compound  case  functional  remark  result
amorphous ternary oxide containing gallium and zinc in a mole ratio of 2 to 1  O atom (bonded to 2 Ga and 2 Zn; 3.00 Å from the defect) at an O vacancy (charge +2; the missing O was bonded to 2 Ga and 1 Zn; nearest metals Ga at 1.9 Å, Ga at 2.0 Å, Zn at 2.0 Å, Zn at 3.2 Å and Ga at 3.3 Å)  r²SCAN  such values missed their lab check; a learned potential made the glass; includes a lasting rearrangement of the glass; the sign means little, as η is near 1  quadrupole coupling C_Q of ¹⁷O 2.03 MHz; field-gradient asymmetry η 0.98
amorphous oxide with a metal composition of In:Ga:Zn = 2:1:1  O atom (bonded to 2 In and 2 Zn; to 2 In, 1 Ga and 1 Zn without the defect; 2.41 Å from the defect) at interstitial H (charge +1; as a hydroxyl; nearest metals Zn at 2.5 Å, In at 2.6 Å, Zn at 2.7 Å, Ga at 2.9 Å and Zn at 2.9 Å)  r²SCAN  such values missed their lab check; a learned potential made the glass; includes a lasting rearrangement of the glass  quadrupole coupling C_Q of ¹⁷O -0.60 MHz; field-gradient asymmetry η 0.61
amorphous ternary oxide containing indium and gallium in a mole ratio of 1 to 2  O atom (bonded to 3 Ga; 2.83 Å from the defect) at an O vacancy holding one H (charge +1; as H on metal; the missing O was bonded to 2 In and 2 Ga; nearest metals Ga at 1.9 Å, In at 2.1 Å, In at 2.3 Å, Ga at 2.5 Å and Ga at 3.7 Å)  HSE06 on r2SCAN geometries  such values missed their lab check; a learned potential made the glass; the structure isn't a minimum in HSE06  quadrupole coupling C_Q of ¹⁷O 4.50 MHz
amorphous oxide with a metal composition of In:Ga:Zn = 5:1:6  O atom (bonded to 2 In and 2 Zn; 2.30 Å from the defect) at an O vacancy with one H 2.5 Å away (charge -1; as H on metal; the missing O was bonded to 2 In and 2 Zn; the metals nearest to the vacant site are In at 1.6 Å, In at 1.9 Å, In at 2.5 Å, Zn at 2.5 Å and Zn at 2.8 Å)  LAK on r2SCAN geometries  such values missed their lab check; a learned potential made the glass; it may ionize in a larger cell; metals trap two of the electrons, and in HSE06 such forms are almost never as stable as charge +1; includes a lasting rearrangement of the glass  quadrupole coupling C_Q of ¹⁷O 3.10 MHz
amorphous ternary oxide containing gallium and zinc in a mole ratio of 1 to 1  O atom (bonded to 1 Ga and 3 Zn at 1.88 to 2.19 Å), defect-free, quenched sample 4  HSE06 on r2SCAN geometries  such values missed their lab check; a learned potential made the glass  quadrupole coupling C_Q of ¹⁷O -3.35 MHz
amorphous oxide with a metal composition of In:Ga:Zn = 2:1:3  O atom (bonded to 2 In and 2 Zn; 3.20 Å from the defect) at an O vacancy with one H 3.6 Å away (charge -1; as H on metal; the missing O was bonded to 1 In, 2 Ga and 1 Zn; the metals nearest to the vacant site are Ga at 1.3 Å, In at 1.7 Å, Zn at 2.7 Å, Ga at 3.1 Å and Zn at 3.3 Å)  LAK on r2SCAN geometries  such values missed their lab check; a learned potential made the glass; metals trap two of the electrons, and in HSE06 such forms are almost never as stable as charge +1  quadrupole coupling C_Q of ¹⁷O 2.83 MHz
amorphous oxide with a metal composition of In:Ga:Zn = 1:2:1  O atom (bonded to 1 In and 2 Ga; 2.59 Å from the defect) at an O vacancy with one H 3.9 Å away (charge -1; as H on metal; the missing O was bonded to 2 Ga and 1 Zn; the metals nearest to the vacant site are Ga at 1.3 Å, Ga at 2.1 Å, In at 2.1 Å, Ga at 3.3 Å and Ga at 3.4 Å)  HSE06 on r2SCAN geometries  such values missed their lab check; a learned potential made the glass; metals trap two of the electrons, and in HSE06 such forms are almost never as stable as charge +1  quadrupole coupling C_Q of ¹⁷O 5.60 MHz
amorphous oxide with a metal composition of In:Ga:Zn = 5:1:3  O atom (bonded to 2 In and 2 Zn at 1.99 to 2.31 Å), defect-free, quenched sample 6  r²SCAN  such values missed their lab check; a learned potential made the glass; the sign means little, as η is near 1  quadrupole coupling C_Q of ¹⁷O 2.63 MHz; field-gradient asymmetry η 0.99
amorphous In-Ga oxide (In:Ga = 1:5)  O atom (bonded to 3 Ga at 1.84 to 1.96 Å), defect-free, quenched sample 8  HSE06 on r2SCAN geometries  such values missed their lab check; a learned potential made the glass  quadrupole coupling C_Q of ¹⁷O 6.37 MHz
amorphous ternary oxide containing indium and gallium in a mole ratio of 1 to 1  O atom (bonded to 3 In and 1 Ga; to 2 In and 1 Ga without the defect; 3.77 Å from the defect) at an O vacancy holding one H (charge +1; as H on metal; the missing O was bonded to 3 In and 1 Ga; nearest metals In at 2.0 Å, In at 2.1 Å, Ga at 2.4 Å, In at 2.6 Å and In at 3.8 Å)  LAK on r2SCAN geometries  such values missed their lab check; a learned potential made the glass  quadrupole coupling C_Q of ¹⁷O -2.79 MHz
amorphous In-Zn oxide (In:Zn = 1:5)  O atom (bonded to 1 In and 4 Zn; 3.24 Å from the defect) at interstitial H (charge +1; as a hydroxyl; nearest metals Zn at 2.3 Å, Zn at 2.4 Å, In at 2.5 Å, In at 2.7 Å and Zn at 2.9 Å)  LAK on r2SCAN geometries  such values missed their lab check; a learned potential made the glass; the sign means little, as η is near 1  quadrupole coupling C_Q of ¹⁷O -2.73 MHz
amorphous ternary oxide containing gallium and zinc in a mole ratio of 1 to 5  O atom (bonded to 4 Zn; 2.55 Å from the defect) at an O vacancy with one H 2.6 Å away (charge -1; as H on metal; the missing O was bonded to 1 Ga and 2 Zn; the metals nearest to the vacant site are Zn at 1.4 Å, Zn at 1.5 Å, Zn at 1.8 Å, Ga at 2.5 Å and Zn at 2.9 Å)  HSE06 on r2SCAN geometries  such values missed their lab check; a learned potential made the glass; it may ionize in a larger cell; metals trap two of the electrons, and in HSE06 such forms are almost never as stable as charge +1  quadrupole coupling C_Q of ¹⁷O -2.52 MHz
amorphous ternary oxide containing indium and zinc in a mole ratio of 2 to 1  O atom (bonded to 4 In; 3.41 Å from the defect) at an O vacancy with one H 4.4 Å away (charge -1; as H on metal; the missing O was bonded to 2 In and 2 Zn; the metals nearest to the vacant site are In at 1.8 Å, In at 2.0 Å, Zn at 2.2 Å, Zn at 3.2 Å and In at 3.5 Å)  LAK on r2SCAN geometries  such values missed their lab check; a learned potential made the glass; the structure isn't a minimum in HSE06; it may ionize in a larger cell; metals trap two of the electrons, and in HSE06 such forms are almost never as stable as charge +1; the sign means little, as η is near 1  quadrupole coupling C_Q of ¹⁷O 1.67 MHz
amorphous oxide with a metal composition of In:Ga:Zn = 2:3:1  O atom (bonded to 2 In and 1 Ga; to 2 In and 2 Ga without the defect; 2.18 Å from the defect) at an O vacancy holding one H (charge -1; as H on metal; the missing O was bonded to 1 In, 1 Ga and 2 Zn; nearest metals Zn at 1.8 Å, Zn at 1.9 Å, Ga at 2.1 Å, In at 2.4 Å and In at 3.4 Å)  HSE06 on r2SCAN geometries  such values missed their lab check; a learned potential made the glass; metals trap two of the electrons, and in HSE06 such forms are almost never as stable as charge +1; the sign means little, as η is near 1  quadrupole coupling C_Q of ¹⁷O -3.94 MHz
amorphous oxide with a metal composition of In:Ga:Zn = 1:3:6  O atom (bonded to 1 Ga and 2 Zn at 1.77 to 1.93 Å), defect-free, quenched sample 6  r²SCAN  such values missed their lab check; a learned potential made the glass  quadrupole coupling C_Q of ¹⁷O 4.54 MHz; field-gradient asymmetry η 0.74
amorphous oxide with a metal composition of In:Ga:Zn = 1:4:1  O atom (bonded to 1 In and 3 Ga at 1.92 to 2.20 Å), defect-free, quenched sample 7  r²SCAN  such values missed their lab check; a learned potential made the glass  quadrupole coupling C_Q of ¹⁷O 2.48 MHz; field-gradient asymmetry η 0.75